DFT results

crystal, symmetry, system, functional, remark, result
Ta2W2MoN5, P3m1, +0.8% uniaxial strain along [0001], LDA, -, DOS near E_F (about ±0.2 eV) 0.402 states/eV per atom; total energy per atom referenced to zero strain 1.139 meV atom⁻¹; uniaxial tensile stress (negative in compression) 4.825 GPa
TaW2Nb, C2/m, on the lattice of TaW2Mo, HSE06, -, DOS near E_F (about ±0.2 eV) 0.640 states/eV per atom; Fermi-surface average of v_F 7.004 10⁵ m/s
cubic MnRhPtAl, "F-43m, cubic", -, WC, -, DOS near E_F (about ±0.2 eV) 0.501 states/eV per atom; Fermi-surface average of v_F 4.451 10⁵ m/s; spin polarisation of the electronic states near the Fermi level -14.81 %; largest single-site spin moment (m_max) 3.660 μ_B
cubic MgScCuSn, "F-43m, cubic", -, AM05, doubtful, DOS near E_F (about ±0.2 eV) 0.378 states/eV per atom; Fermi-surface average of v_F 4.483 10⁵ m/s
Sc2InS, R3m, -, r2SCAN, -, DOS near E_F (about ±0.2 eV) 0.508 states/eV per atom; direction-averaged ω_p 3.462 eV; free-carrier plasma energy in the ab plane 3.908 eV; unscreened plasma frequency along c 2.326 eV; direction-averaged resistivity scaling figure of merit (ρ_0λ) 19.84 10⁻¹⁶ Ω m²; resistivity–mean free path product in the basal plane 16.24 10⁻¹⁶ Ω m²
Ru2Al3, I4/mmm, -3% biaxial strain in the (110) plane, AM05, -, DOS near E_F (about ±0.2 eV) 0.259 states/eV per atom; total energy per atom referenced to zero strain 33.76 meV atom⁻¹; average in-plane stress (tensile positive) -14.32 GPa
tetragonal Co₄Al₃Sn, "P4/mmm, tetragonal", -, HSE06, -, DOS near E_F (about ±0.2 eV) 0.206 states/eV per atom; G_Hill 85.85 GPa; aggregate Young's modulus Y (VRH) 224.3 GPa; elastic modulus C11 381.3 GPa; elastic modulus C12 89.43 GPa; elastic modulus C13 116.8 GPa
trigonal Zr₃Hf₂AlC₂, "P3m1, trigonal", -, SCAN, -, DOS near E_F (about ±0.2 eV) 0.379 states/eV per atom
trigonal GaBNSb, "P3m1, trigonal", "(0001) biaxial strain, ε = +3.6%", PBEsol, -, DOS near E_F (about ±0.2 eV) 0.148 states/eV per atom; direction-averaged ω_p 2.653 eV; free-carrier plasma energy in the ab plane 2.988 eV; direction-averaged resistivity scaling figure of merit (ρ_0λ) 38.81 10⁻¹⁶ Ω m²; resistivity–mean free path product in the basal plane 31.00 10⁻¹⁶ Ω m²; total energy per atom referenced to zero strain 30.32 meV atom⁻¹
Heusler TiFe2Sn, Fm-3m, -, LDA, -, DOS near E_F (about ±0.2 eV) 0.235 states/eV per atom; Fermi-surface average of v_F 1.579 10⁵ m/s
TiTaNb, P3m1, -, LDA (VWN), -, DOS near E_F (about ±0.2 eV) 1.494 states/eV per atom; Fermi-surface average of v_F 2.824 10⁵ m/s
tetragonal SrRuSi₃, "I4mm, tetragonal", at the lattice parameters of SrRuGe₃, r2SCAN, -, DOS near E_F (about ±0.2 eV) 0.555 states/eV per atom; direction-averaged ω_p 3.961 eV; free-carrier plasma energy in the ab plane 4.084 eV; unscreened plasma frequency along c 3.703 eV; direction-averaged resistivity scaling figure of merit (ρ_0λ) 16.02 10⁻¹⁶ Ω m²; resistivity–mean free path product in the basal plane 15.17 10⁻¹⁶ Ω m²